Simulation summary

We ran r2SCAN + transition-state theory on interstitial hydrogen in amorphous indium gallium zinc oxide (In:Ga:Zn = 5:1:3) (model 1 (168 atoms/cell)) (remark: a learned potential made the glass; the activation energy is too high, to judge by measurements) and found that its activation energy of the defect's diffusivity at charge +1, 100 to 400 °C is 1.09 eV and its log₁₀(D₀ / cm² s⁻¹) for charge state +1, 100–400 °C is -1.4.